Computed values

vapor-phase conversion of RhH(CO)$_3$ and N$_2$O to RhH(O)(CO)$_3$ and N$_2$ via oxygen transfer | ωB97X-D3(BJ) | atomic charge of Rh in the first reactant from Hirshfeld population analysis 0.07 e | bond distance d(N–O) (reactant 2, reacting bond) 1.18 Å | MBO of the reacting N–O bond in reactant 2 1.74 | partial atomic charge (Hirshfeld) on the reacting nitrogen of the second reactant 0.22 e
the gas-phase oxidative addition RhCp(CO) + GeH4 → RhH(GeH3)Cp(CO) | ωB97X-D3(BJ) | atomic charge of Rh in the first reactant from Hirshfeld population analysis 0.22 e | bond distance d(Ge–H) (reactant 2, reacting bond) 1.53 Å | MBO of the reacting Ge–H bond in reactant 2 0.96 | Hirshfeld atomic charge q(Ge) in the second reactant 0.24 e